{"formula": "InGaZnO4 with an amorphous structure", "case": "Zn atom (bonded to 5 O; 3.82 Å from the defect) at an O vacancy holding one H (charge +1; as H on metal; the missing O was bonded to 3 In and 1 Ga; nearest metals In at 1.9 Å, In at 2.1 Å, Ga at 2.4 Å, In at 2.4 Å and Ga at 3.3 Å)", "xc": "LAK on r2SCAN geometries", "remark": "such values missed their lab check; a learned potential made the glass; includes a lasting rearrangement of the glass", "⁶⁷Zn NMR quadrupolar coupling parameter C_Q [MHz]": -13.6}